We ran r2SCAN on BaHo2ZnO5 (space group Pnma) and found that its K is 143 GPa.
We ran r2SCAN on CuSbOTe (space group Pbcm, No. 57) and found that its Fermi-level DOS including spin-orbit effects is 0.05 per eV per atom.
We ran r2SCAN+U on CaLaMnFeO<sub>6</sub> (space group Pc, No. 7) and found that its 11 component of the elastic stiffness tensor in Voigt notation is 318 GPa, its 12 component of the elastic stiffness tensor in Voigt notation is 127 GPa, its 13 component of the elastic stiffness tensor in Voigt notation is 137 GPa, its 22 component of the elastic stiffness tensor in Voigt notation is 295 GPa, its 23 component of the elastic stiffness tensor in Voigt notation is 113 GPa and its 33 component of the elastic stiffness tensor in Voigt notation is 311 GPa.
When RbNaLa<sub>2</sub>Br<sub>8</sub> (space group P2/m, No. 10) is calculated with r2SCAN+rVV10, the Rb-site V<sub>zz</sub> is 2.33 ×10²¹ V/m², the EFG asymmetry parameter η at the Rb site is 0.93, the magnitude of the Rb quadrupole coupling constant is 7.52 MHz, the position of the highest-frequency peak in the rubidium NQR spectrum is 4.27 MHz, the Na-site V<sub>zz</sub> is 0.81 ×10²¹ V/m² and the EFG asymmetry parameter η at the Na site is 0.33.
We ran r2SCAN+rVV10 on C<sub>4</sub>H<sub>6</sub>BF<sub>4</sub>LiO<sub>2</sub> (space group P2<sub>1</sub>2<sub>1</sub>2<sub>1</sub>, No. 19) and found that its avg. Bader charge (Li) is 0.92 e, its avg. Bader charge (H) is 0.06 e, its avg. Bader charge (B) is 2.52 e, its avg. Bader charge (C) is 0.52 e, its avg. Bader charge (O) is -1.22 e and its avg. Bader charge (F) is -0.87 e.
We ran r2SCAN+U+rVV10 on RbCoInCl6 (space group C2) and found that its magnetisation μ<sub>0M</sub> is 0.13 T.
We ran r2SCAN+U shifted to the HSE06 gap on MnPaReO<sub>6</sub> (space group P-31c, No. 163) and found that its long-wavelength refractive index is 2.55, its ion-clamped dielectric constant is 6.51, its real refractive index (589 nm) is 1.64, its long-wavelength refractive-index anisotropy is 0.405, its birefringence (λ = 589 nm) is 0.496 and its optical absorption edge at 1 μm⁻¹ (direct transitions only) is 1.57 eV.
When BaCuO2Br (space group Cmcm) is calculated with r2SCAN, the c-axis hole effective mass is 1.1 mₑ, the hole effective mass along a is 2.9 mₑ and the hole effective mass along [010] is 5.0 mₑ.
When Sm<sub>2</sub>Co<sub>15</sub>Ga<sub>2</sub> (space group R-3m, No. 166) is calculated with r2SCAN, the average Bader volume of Sm is 16.6 Å³, the average Bader volume of Co is 12.6 Å³ and the average Bader volume of Ga is 12.8 Å³.
When K4BaGe3O9 (space group C2) is calculated with r2SCAN, the electron density-of-states effective mass is 0.46 mₑ, the effective DOS N<sub>c</sub> (T = 300 K) is 7.9e+18 per cm³, the energy separation to the next conduction band is 1.13 eV, the effective hole mass is 30 mₑ, the hole DOS effective mass is 19 mₑ and the valence band effective density of states N<sub>v</sub> at 300 K is 2.1e+21 per cm³.
When Sr<sub>10</sub>Mg<sub>2</sub>Fe<sub>3</sub>Mo<sub>5</sub>O<sub>30</sub> (space group P-1, No. 2) is calculated with r2SCAN+U, the d<sub>NN</sub>(Mo–O) is 1.88 Å, the d<sub>NN</sub>(Fe–O) is 1.95 Å, the d<sub>NN</sub>(Mg–O) is 2.02 Å and the d<sub>NN</sub>(Sr–O) is 2.56 Å.
We ran r2SCAN+rVV10 on SrLa<sub>4</sub>Sb<sub>5</sub> (space group Immm, No. 71) and found that its 5d orbital population per La atom (occupied states) is 2.0, its 4f orbital population per La atom (occupied states) is 0.1, its centre of gravity of the occupied La 4f states with respect to the Fermi energy is -0.70 eV, its 5s orbital population per Sb atom (occupied states) is 1.6, its centre of gravity of the occupied Sb 5s states with respect to the Fermi energy is -7.98 eV and its 5p orbital population per Sb atom (occupied states) is 4.0.
When SmNiAs (space group P-6m2) is calculated with r2SCAN, the reflectance at a wavelength of 450 nm is 27 %, the reflectance at a wavelength of 550 nm is 33 %, the reflectance at a wavelength of 633 nm is 48 % and the reflectance at a wavelength of 650 nm is 50 %.
When TaFe<sub>2</sub>Rh (space group P4/mmm, No. 123) is calculated with r2SCAN, the 400–700 nm absorption cross section per volume of a sphere in water in the small-particle limit is 7.4 μm²/μm³ and the 700–1350 nm absorption cross section per volume of a sphere in water in the small-particle limit is 3.8 μm²/μm³.
When TeS (space group P1, No. 1) is calculated with r2SCAN+rVV10, the 44 component of the elastic stiffness tensor in Voigt notation is 18.5 GPa, the 55 component of the elastic stiffness tensor in Voigt notation is 25.3 GPa, the 66 component of the elastic stiffness tensor in Voigt notation is 9.6 GPa, the 14 component of the elastic stiffness tensor in Voigt notation is 7.0 GPa, the 15 component of the elastic stiffness tensor in Voigt notation is 1.3 GPa and the 16 component of the elastic stiffness tensor in Voigt notation is 1.8 GPa.
We ran r2SCAN on La8RuIn2 (space group C2/m) and found that its N_5d(E<sub>F</sub>) of La in states/(eV·La atom) is 0.90, its N_4f(E<sub>F</sub>) of La in states/(eV·La atom) is 0.11, its N_4d(E<sub>F</sub>) of Ru in states/(eV·Ru atom) is 0.41, its N_5s(E<sub>F</sub>) of In in states/(eV·In atom) is 0.015 and its N_5p(E<sub>F</sub>) of In in states/(eV·In atom) is 0.19.